First-principles data

| Compound | Space group | System | Method | Remark | Result |
|---|---|---|---|---|---|
| third transition state in the aqueous cleavage of the Ge-Ge bond of GeH2F-GeH3 (a cluster model of germanium) by HF2⁻ | - | 3 further explicit waters, etchant at 1 mol/L, associative path; at this point: H transfer | ωB97M-V/SMD//B3LYP-D4 | - | q_IAO(central Ge) 1.29 e; IAO charge on the leaving Ge -0.20 e |
| H-capped silicon (100)-(2×1) surface, one H on each atom of the dimers | - | inhibitor layer of ethanol (bound by EtOH → C2H5O* + H*, opening a bond of the surface), 1.18 nm² surface unit cell | optB88-vdW//r2SCAN+rVV10 | r2SCAN+rVV10 missed its lab check on layers' densities and losses; this layer may not form | reaction energy per additional molecule on increasing the coverage from 0 to 0.8 nm⁻² -1.09 eV; reaction energy per additional molecule on increasing the coverage from 0.8 to 1.7 nm⁻² -1.23 eV; reaction energy per additional molecule on increasing the coverage from 1.7 to 2.5 nm⁻² -0.63 eV; reaction energy per additional molecule on increasing the coverage from 2.5 to 3.4 nm⁻² -0.66 eV |
| clean W(100) | - | one impact of a neutral 8 eV He atom, incident along the normal, on a line that passes 1.18 Å from W at the top and 1.37 Å from W 1.5 Å below the top, slab at 0 K | r2SCAN molecular dynamics | one trajectory, not a mean | E_kin of the remaining atoms at the final time step (124 fs) 0.39 eV; rise in the system's potential energy when the run ends at 124 fs 0.59 eV; E_diss (damping into the surrounding solid, end of the 124 fs run) 0.09 eV |
| single Cd adatom on a free-standing h-BN monolayer containing a single B vacancy | - | - | r2SCAN+rVV10 | not checked against measurements; leaving the opening costs more | permeation barrier across the sheet, referenced to the landing site 1.62 eV |
| Zr(NMe2)4 adsorbed on α-cristobalite SiO2(101) with 4.9 single silanols per nm² | - | coverage 0.61 per nm², reacted: ZrC8H26N4 (with H2 from the surface, on O) | HSE06-D3//r2SCAN+rVV10 | the same calculation in r2SCAN+rVV10 missed its lab check; other products may be lower | reactive adsorption energy from the gas (negative if exothermic) -2.75 eV |
| O-terminated TiN(111) with 1 ML O on the sites of the next N layer and H on 1/3 of the O atoms | - | reaction O-H* + MoOF4 → O-MoF4(OH)*, 0.93 nm² surface unit cell | rev-vdW-DF2//r2SCAN+rVV10 | r2SCAN+rVV10 missed its lab check on barriers | ETS relative to the separated reactants -0.93 eV |
| C54 Si2Ti | Fddd | S incorporated on the Si sublattice | RPBE | not checked against measurements | lowest eigenvalue of the elastic dipole tensor (positive for lattice expansion) -2.7 eV; second-largest principal component of the elastic dipole tensor (positive if the defect expands the lattice) -0.1 eV; largest principal value of the elastic dipole tensor (positive for lattice expansion) 0.8 eV |
| substitution of C2F3O2⁻ for H2O in aqueous [Al(H2O)6]³⁺ to form [Al(C2F3O2)(H2O)5]²⁺ | - | ligand, in any protonation state: trifluoroacetate | PBE0-D3(BJ)/SMD//B3LYP-D4 with 12 explicit outer waters | the same calculation in ωB97M-V/SMD missed its lab check; the method's mean absolute error on like measurements is 2.2 log units | common logarithm of the equilibrium binding constant at 25 °C 3.4 |
| the gas-phase dissociation AsOI⁻ → AsO + I⁻ | - | - | ωB97M-V//ωB97X-D3(BJ) | not checked against measurements | dissociation energy at 0 K 1.13 eV |
| rhodium cluster (n = 4) on a monolayer WS2 support | - | most stable cluster geometry obtained, surface reaction not included | PBEsol | the same calculation in r2SCAN+rVV10 missed its lab check | −E_form per atom of the adsorbed cluster, relative to isolated adatoms (positive = stable) 0.77 eV; dissociation energy for loss of one atom as an isolated adatom 1.23 eV; per-atom energy with the bulk metal as zero 2.34 eV; average binding energy per atom of the supported cluster, free-atom reference (positive = bound) 4.34 eV; fragmentation energy into adsorbed clusters of 2 and 2 atoms 1.49 eV |
| clean Si(001)-(2×1) with one subsurface Ge atom just below the reaction site | - | reaction GeH4(g) → GeH3* + H* (dissociative adsorption) at the two atoms of one dimer (bare Si and bare Si), surface cell area 2.36 nm² | rev-vdW-DF2//r2SCAN+rVV10 | not checked against measurements | reactant adsorption energy (negative if bound) -0.41 eV; reaction energy relative to the separated reactants -2.18 eV |
| SiO2 on Si(001) (model 3) | - | Si dangling bond (backed by three Si, a centre of the Pb family) with added Cl near the interface, 0.9 Å into the Si from interface 1 | HSE06 | one site in one model; the site was built around H, so may be tight; a lower structure may be missing; not checked against measurements | energy of the passivation reaction with respect to free Cl2 molecules, for a Fermi level at the center of the Si bandgap (negative values exothermic) -2.51 eV; HCl passivation energy E_pass with 1/2 H2 evolved (EF = Ev + Eg/2 of Si, exothermic if negative) -1.53 eV |
| pyrrole adsorbed on bare Cu2O(111) | - | non-dissociative adsorption, θ = 0.81 nm⁻² | r2SCAN+rVV10 | the surface is metastable, as it has a lower form | shortest bond from adsorbate C to surface Cu 2.10 angstrom; shortest H-bond distance r(H···O), adsorbate N-H donor 2.00 angstrom; largest-magnitude change in C-C bond length on adsorption (signed) 0.037 angstrom; largest change in N–H bond distance upon adsorption 0.016 angstrom |
| tetragonal OSn | - | Pb incorporated on the Sn sublattice, μi = μi(pure element) for every species | rev-vdW-DF2 with HSE06 band edges | an unsure finite-size correction; not checked against measurements | defect formation energy with EF halfway between the VBM and CBM 0.42 eV; defect charge state q (EF at midgap) 0.00 e |
| Al2Lu | Fd-3m | interstitial Al | PBEsol + defect scattering theory | not checked against measurements; a host atom left its site as it relaxed | Δρ0/c in the dilute limit 27.9 μΩ cm per at.% |
| bulk SiGe (F-43m) in which 3.12% of the silicon sites are occupied by boron (impurity density 7.3×10²⁰ cm⁻³) | - | ordered alloy, periodically repeated neutral dopants, lattice constants fixed at the undoped r2SCAN values, no SOC | LAK on r2SCAN geometries | not checked against measurements | carrier group velocity at the Fermi surface divided by that of the pristine host band, corrected for the array's zone folding 1; unfolded-band spectral weight at kF 99 %; B character of the band at the Fermi surface 1.8 %; Fermi-surface band character from the original atom on the dopant site, before substitution 1.3 % |
| NbPZr | Pnma | r2SCAN-relaxed structure, b < a < c | LAK + Boltzmann transport with a constant relaxation time | the same calculation in r2SCAN missed its lab check on Hall coefficients for a constant mean free path | weak-field ordinary Hall coefficient at 295 K with the magnetic field along the a axis -3.17 ×10⁻¹⁰ m³/C; normal Hall coefficient at 295 K (low field along b, negative for n-type conduction) -7.35 ×10⁻¹⁰ m³/C; initial slope dρ_H/dB of the ordinary Hall resistivity at 295 K for B ∥ c (negative if electron-like) -8.48 ×10⁻¹⁰ m³/C; orientationally averaged weak-field ordinary Hall coefficient at 295 K -6.33 ×10⁻¹⁰ m³/C |
| CSi | P63mc | 4H, (10-10)[0001] shear, all other stress components relaxed | r2SCAN | - | interatomic distance of the most elongated Si-C neighbor pair at 0% applied shear strain 1.885 angstrom; interatomic distance of the most elongated Si-C neighbor pair at 1.4% applied shear strain 1.891 angstrom; interatomic distance of the most elongated Si-C neighbor pair at 3.5% applied shear strain 1.899 angstrom; interatomic distance of the most elongated Si-C neighbor pair at 7% applied shear strain 1.917 angstrom; interatomic distance of the most elongated Si-C neighbor pair at 10.5% applied shear strain 1.938 angstrom; interatomic distance of the most elongated Si-C neighbor pair at 14% applied shear strain 1.963 angstrom |
| amorphous Si3N4 surface with 4.3 NH2 nm⁻² and 4.3 NH nm⁻² | - | reaction [C4H10O3Si]H* + Hf(NMe2)4 → [C4H10O3Si]Hf(NMe2)3* + HNMe2 (Hf(NMe2)4 = tetrakis(dimethylamido)hafnium) at a full inhibitor layer of butyltrihydroxysilane (bound by Si(nBu)(OH)3 + NH2* → SiC4H11O3* + NH3; 3.4 per nm²), less one molecule per cell,, surface cell area 1.16 nm², p = 10 Pa | transition-state theory on rev-vdW-DF2//r2SCAN+rVV10 | not checked against measurements; an unconfirmed saddle; its edge-sharing tetrahedra may be unusually reactive; one patch of a glass that a learned potential made; the reference layer relaxed to a lower form; the slab has a lower form; with estimated vibrations | Arrhenius activation energy of the reaction from the adsorbed state at 250 °C 0.14 eV; log10 of the first-order rate constant for reaction of the adsorbed species, in s⁻¹, at 250 °C 8.2; decadic logarithm of the reverse reaction rate constant, k in s⁻¹, at 250 °C 8.3; log10 of the reactive sticking probability at 250 °C -0.6 |
| alpha-Al2O3 | R-3c | Ir incorporated on the Al sublattice, defect charge q = 0, n_def = 1 × 10^20 cm^-3, orientation-averaged | PBEsol (partly with r2SCAN force constants) + T-matrix and Boltzmann transport | the same calculation in r2SCAN missed its lab check | lattice thermal conductivity (LTC) at T = 200 K 36.0 W/(m·K); lattice thermal conductivity (LTC) at T = 400 K 18.5 W/(m·K); lattice thermal conductivity (LTC) at T = 600 K 13.0 W/(m·K) |
| Tl_i in a-SiCN:H ([H] = 39 at.%) | - | q = +1, cell-to-cell mean | PBEsol on r2SCAN geometries | not checked against measurements; the glass is a bond-switching model | energy barrier to migrate 10 Å from the most stable site 1.01 eV |
| amorphous 2:1:2 indium-gallium-zinc oxide | - | O atom (bonded to 1 In, 1 Ga and 1 Zn at 1.86 to 2.11 Å), quenched, defect-free, sample ID 4 | r2SCAN with semicore states | such values missed their lab check; a learned potential made the glass | ¹⁷O C_Q 4.81 MHz |
| BCl2(PH3)⁺ formation from gas-phase BCl3(PH3) (e⁻ + BCl3(PH3) → BCl2(PH3)⁺ + Cl + 2e⁻) | - | - | r2SCAN-D4//ωB97X-D3(BJ) | not checked against measurements | thermochemical threshold Eth(0 K) 10.57 eV |
| bare (001) surface of the monoclinic polymorph of WO3 | - | ordered monolayer of the thiol C2H6S (R-SH → RS* + H*, R = ethyl, H* on a surface anion), grafting density 3.69 molecules/nm², 2 per simulation cell | BEEF-vdW on rev-vdW-DF2 geometries | this kind of calculation missed its lab check; such changes were mostly too negative; protons moved, so the layer isn't quite the equation's product | coating-induced vacuum level shift without band bending -1.93 eV |
| gas-phase dissociation AlH(NHtBu)⁺ → Al(NHtBu) + H⁺ | - | - | ωB97M-V//ωB97X-D3(BJ) | not checked against measurements | dissociation energy at 0 K 9.04 eV |
| reaction Ru(PhEt)(chd)* → Ru(PhEt)* + chd* on Ru(0001) precovered with 5.0 H per nm² | - | 1.59 nm² cell, PhEt: ethylbenzene, chd: 1,3-cyclohexadiene | harmonic transition-state theory on RPBE//rev-vdW-DF2 | the search may have missed a lower arrangement of the layer; no saddle, and the path may rise further; may be too fast, as any rise to the separated fragments isn't counted | base-10 logarithm of the reaction probability per incident gas molecule at 300 °C, if not blocked by the layer -40.7 |
| free-standing (111) slab of polar orthorhombic (Pca21) ZrO2 with 8 cation layers | - | polar axis along c, in-plane lattice parameters relaxed, areas refer to the as-cut cell, clean surfaces | LDA on r2SCAN+rVV10 geometries | not checked against measurements | bulk energy of the parent phase with respect to monoclinic P21/c bulk 40.1 meV per cation; E_vac at the face with positive polarisation charge referenced to E_vac at the face with negative polarisation charge -2.47 eV |
| pair of neutral Ne and Se atoms in vacuum | - | positive sign corresponds to δ+ on Se, lowest electronic state obtained | scalar-relativistic r2SCAN | - | dipole moment function μ(R) at R = 0.45 Å 0.28 D; dipole moment function μ(R) at R = 0.5 Å 0.19 D; dipole moment function μ(R) at R = 0.6 Å -4.16 D; dipole moment function μ(R) at R = 0.7 Å -4.53 D; dipole moment function μ(R) at R = 0.8 Å -4.67 D; dipole moment function μ(R) at R = 0.9 Å -4.73 D |
| Cu_i in amorphous Ti42C17N41 | - | starting positions at the largest voids, after relaxation, mean over sites | r2SCAN | a learned potential made the glass | Bader effective charge of Cu at the easiest hop's saddle, positive for electron loss 0.28 e; Bader volume of Cu at the transition state of the easiest hop 13.9 Å^3; on-site magnetic moment of copper at the saddle point of the lowest-activation-energy hop 0.0 μ_B; NN distance of Cu (saddle point, lowest-barrier hop) 1.94 angstrom |
| clean NiSi(010) slab (Miller indices referred to the Pnma cell with b shortest) | - | surface Ni atom (bonded to 4 Si, and to As of the adsorbate; 0.1 Å above the adsorbate-free surface's top heavy atom) beside reacted AsH3 (split into AsH (on Ni and Si) and 2 × H (on Si)), adsorbed at a surface density of 0.89 × 10¹⁴ per cm² | r2SCAN on r2SCAN+rVV10 geometries | the thin slab distorts; the surface is metastable, as it has a lower form; other products may be lower | ground-state Bader charge of Ni -0.41 e; QTAIM charge of Ni in the presence of the core hole, including the hole's charge -0.05 e |
| 4-atom In cluster on the Ta(110) surface | - | energetically best arrangement flat on the substrate | r2SCAN+rVV10 | - | closest In···In contact within the cluster 3.00 angstrom; nearest-neighbor distance to a surface Ta atom 2.89 angstrom; cluster charge by Bader (QTAIM) partitioning -0.75 e; sum of the Hirshfeld spin moments of the cluster atoms 0.0 μ_B; energy to detach the cluster from the support with its shape held frozen (positive if bound) 8.58 eV |
| adsorbed SiF2 on Ir(211) | - | - | detailed balance with unit sticking on rev-vdW-DF2 | this method missed its lab check on binding energies | base-10 logarithm of the desorption rate constant in s⁻¹ at 200 °C -18.0; base-10 logarithm of the desorption rate constant in s⁻¹ at 300 °C -12.0; base-10 logarithm of the desorption rate constant in s⁻¹ at 400 °C -7.7 |